Computed values

| compound | functional | remark | thermochemical threshold energy at 0 K [eV] |
|---|---|---|---|
| gas-phase dissociative electron attachment e⁻ + SiCpMe3 → SiMe3⁻ + Cp | r²SCAN-D4//ωB97X-D3(BJ) | not checked against measurements | 2.28 |
| EI fragmentation BaBr + e⁻ → Br⁺ + Ba + 2e⁻ in the gas phase | B2GP-PLYP-D3(BJ)//ωB97X-D3(BJ) | not checked against measurements | 15.83 |
| the gas-phase dissociative electron attachment e⁻ + Ni(O)H → NiO⁻ + H | r²SCAN-D4//ωB97X-D3(BJ) | not checked against measurements; a ground state's spin is unsure | 0.57 |
| dissociative attachment process e + ZrO2 → O⁻ + ZrO in the gas phase | B2GP-PLYP-D3(BJ)//ωB97X-D3(BJ) | not checked against measurements; a ground state's spin is unsure | 5.15 |